Calculated properties

Formula & Case & Functional & Remark & Result \\
\hline
low-cristobalite SiO₂(101) with 4.9 single silanol groups per square nanometre & reaction O-SiH2Me* + O3 → O-SiHMe(OOOH)* (oxidant's insertion; following O-H* + SiH3Me → O-SiH2Me* + H2; the grafted Si is bonded to one O of the surface), cell cross-section 1.63 nm² parallel to the surface & RPBE//r2SCAN+rVV10 & not checked against measurements; its electronic state is in doubt; one determinant describes ozone poorly & activation barrier from the adsorbed state 0.18 eV; E_TS relative to separated reactants 0.25 eV; reverse barrier 3.00 eV; overall activation energy, largest rise from any state to a later one 0.25 eV \\
otherwise clean GaP(110) & reaction Ga(CH3)2* → GaCH3* + CH3* (decomposition of an adsorbed fragment; the group's CH3 moves to a surface Ga atom that is bonded to its site, and its Ga atom bonds to a surface Ga atom that is bonded to its site) at two bonded surface atoms (Ga-CH3 and P-Ga(CH3)2), 1.25 nm² cell & HSE06-D3(BJ)//r2SCAN+rVV10 & r2SCAN+rVV10 missed its lab check on barriers & E_a 0.57 eV; reverse barrier 0.41 eV \\
otherwise clean Si(001)-2×1, with its top layer of Ge & reaction SbH* → Sb* + H* (decomposition of an adsorbed fragment; the group's H moves to a surface Ge atom that is bonded to its site) bridging neighbouring atoms of two dimers in one row (Ge and Ge), 2.36 nm² cell & HSE06-D3(BJ)//r2SCAN+rVV10 & r2SCAN+rVV10 missed its lab check on barriers; a state with two lone dangling bonds may have a lower, spin-polarized form & E_a 0.78 eV; reverse barrier 0.93 eV \\
chlorine-terminated Ge(001)-2×1 surface & reaction GeH4(g) + Cl* → GeH3* + HCl(g) (exchange with a surface group; the two bonds swap partners) at a surface Ge atom, cell cross-section 2.56 nm² parallel to the surface & r2SCAN+rVV10 & not checked against measurements & activation barrier from the adsorbed state 1.37 eV; E_TS relative to separated reactants 1.25 eV; barrier for the back reaction of the adsorbed products 1.36 eV; E_a,overall incl. desorption (largest energy increase from any state to a later one) 1.37 eV \\
Si(100)-2×1 with the dangling bond of every dimer atom saturated by one F & etch step F2(g) → F (on a further Si) + F (on the site's neighbour Ge and the site's own Si), with the surface's Ge-Si (the named bond) parted (the first reaction of F2 near the Si-Ge back bond of (*Ge)2(*GeF)SiF; Ge in place of three of the site's Si neighbours), computational cell spanning 1.18 nm² in the surface plane & r2SCAN+rVV10 & this method missed its lab check on barriers; another bond may react more easily; no saddle was found; the barrier from the intact adsorbed state is unknown & forward barrier from the starting geometry of the path 0.00 eV \\
amorphous-phase ZrO₂ & reaction Zr-O + H2S → Zr-SH + H-O of one molecule with one Zr-O bond, at the bond site of the lowest-energy saddle point identified & r2SCAN on r2SCAN+rVV10 geometries & barely checked against measurements; a learned potential made the glass; probably about 0.2 eV too low, to judge by coupled cluster on molecules; the search is unsure in glasses with a metal; the molecule may have easier ways to react; the attacked bond doesn't fully break; includes the molecule's move from another atom, where it may react more easily & barrier height from the molecule's lowest-energy configuration adjacent to the bond 0.19 eV \\
NH₂/NH-terminated β-Si₃N₄(0001) (6.0 and 6.0 nm⁻², respectively) & reaction N-InMe2* + N2H4 → N-InMe(NHNH2)* + CH4 (co-reactant's ligand exchange; following N-H* + InMe3 → N-InMe2* + CH4; the grafted In is bonded to one N and two NH2 of the surface), calculated in a cell of 1.50 square nanometers & RPBE//r2SCAN+rVV10 & r2SCAN+rVV10 missed its lab check on barriers; other bonds change too & E_a (from the adsorbed state) 1.92 eV \\
hydroxylated α-Al₂O₃(0001) (15.3 bridging OH nm⁻²) & reaction O-AlMeCl* + H2O2 → O-AlCl(OMe)* + H2O (oxidant's insertion; following O-H* + AlMe2Cl → O-AlMeCl* + CH4; the grafted Al is bonded to one O and two OH of the surface), calculated in a cell of 1.37 square nanometers & HSE06-D3(BJ)//r2SCAN+rVV10 & not checked against measurements; a structure isn't fully relaxed & E_a (from the adsorbed state) 0.94 eV; TS energy relative to isolated reactants 0.25 eV; transition-state energy relative to the adsorbed products 4.99 eV \\
amorphous InGaZnO₄ with 6.9 × 10¹⁴ OH groups/cm² & reaction OH* + AcOH → OAc* + H2O (surface group's replacement), calculated in a cell of 1.16 square nanometers & rev-vdW-DF2//r2SCAN+rVV10 & not checked against measurements; one patch of a glass that a learned potential made & E_a (from the adsorbed state) 0.01 eV; TS energy relative to isolated reactants -1.16 eV; transition-state energy relative to the adsorbed products 0.01 eV; overall ΔE‡ including the desorption step (greatest rise from any state to any that follows it) 0.66 eV \\
hydroxylated monoclinic HfO2(001), with 7.6 bridging OH per nm² & reaction O-AlMe2* + H2O → O-AlMe(OH)* + CH4 (co-reactant's ligand exchange; following O-H* + AlMe3 → O-AlMe2* + CH4; the grafted Al is bonded to two O and one OH of the surface), 1.06 nm² cell & HSE06-D3(BJ)//r2SCAN+rVV10 & r2SCAN+rVV10 missed its lab check on barriers; the barrier may be largely the molecule's release from another site & E_a (from the adsorbed state) 1.17 eV; TS energy relative to isolated reactants 0.17 eV; transition-state energy relative to the adsorbed products 1.90 eV \\